| compound | space group | case | experiment | functional | remark | result |
|---|---|---|---|---|---|---|
| hexagonal boron nitride | - | uniaxial strain ε = -1% along [1-100] | - | DFT-LDA | - | average electron effective mass 0.50 mₑ |
| CoAl7 | Pmmm | - | - | MACE-MPA-0 (machine-learned potential) | - | Hill-averaged shear modulus G_H 30.11 GPa; VRH-averaged elastic modulus E 81.84 GPa |
| KNa2Cl3 | Immm | - | - | HSEsol | - | computed E_g^dir 6.279 eV |
| barium hexaboride | Pm-3m | - | - | MACE-MPA-0 (machine-learned potential) | - | bulk modulus K 167 GPa |
| SrSnO2 | P21/m | - | - | rev-vdW-DF2 | doubtful | b 4.430 Å; unit cell dimension c 7.032 Å |
| Mg3SSeTe | P3m1 | uniaxial strain ε = -0.5% along [11-20] | - | DFT (PBE) | - | hole effective mass (harmonic mean over directions) 0.478 mₑ; total energy per atom referenced to zero strain 0.102 meV per atom; longitudinal stress in uniaxial tension (+) or compression (−) -0.226 GPa |
| 24R-silicon carbide | R3m | - | SiC (phase not stated): formation enthalpy -66.2 kJ/mol (298 K) | DFT (PBE) | - | formation energy per atom -0.3 eV/atom |
| Al8P2As3Sb3 | P3m1 | uniaxial strain ε = -2.4% along [0001] | - | r2SCAN meta-GGA | - | computed bandgap 0.5 eV |